Sr$_2$GaTaO$_6$ in I4/m, (121)-oriented surface by r²SCAN → ionisation energy 5.5 eV
Nd2PtO4 in Cmce, (311) surface by r²SCAN (remark: 4f levels left out) → ionisation energy 4.6 eV
LiZnI$_3$ in Cmc2$_1$, (010)-oriented surface by r2SCAN+rVV10 → ionisation energy 6.5 eV
Cu$_2$MgSiTeSe$_3$ in Pmn2$_1$, (010)-oriented surface by r²SCAN → ionisation energy 5.0 eV
ThAl$_4$C$_4$ in P$\bar{3}$m1, (01$\bar{1}$2)-oriented surface by r²SCAN → ionisation energy 3.9 eV
BaCaSi in Pnma, (101)-oriented surface by r²SCAN → ionisation energy 2.3 eV
Mg$_2$GeSiN$_4$ in Pc, (010)-oriented surface by r²SCAN → ionisation energy 4.8 eV
Al$_2$SnO$_5$ in Cmcm, (110)-oriented surface by r²SCAN → ionisation energy 7.0 eV